Simulation summary

NbGa2 (space group Pnma) by r²SCAN => density 8.00 g/cm³, energy above competing phases -1 meV/atom, cohesive energy 4.40 eV/atom, states at Fermi level 0.33 per eV per atom